Simulation summary

According to DFT (PBEsol), Nb solute at the Σ9(114)[1-10] STGB in bcc Mo (one solute atom per 0.84 nm²) (remark: the same calculation in r2SCAN missed its lab check) has a segregation energy from a substitutional site in bulk Mo (negative if bound) (most stable site) of -0.51 eV.